First-principles data

When a lone S atom on a substrate-free pristine SiO2 bilayer with a hexagonal lattice is calculated with transition-state theory on r2SCAN+rVV10 (remark: not checked against measurements; the atom probably desorbs more easily than it passes; rough, by a factor of ten or more; no tunnelling), the log10 of the jump frequency in s⁻¹ from the landing site over the through-membrane barrier at 25 °C is 1.1, the log10 of the prefactor for crossing the barrier through the sheet in s⁻¹ (from where it lands, 25 °C) is 10.9, the log10 of the jump frequency in s⁻¹ from the landing site over the through-membrane barrier at 400 °C is 6.6 and the log10 of the prefactor for crossing the barrier through the sheet in s⁻¹ (from where it lands, 400 °C) is 10.9.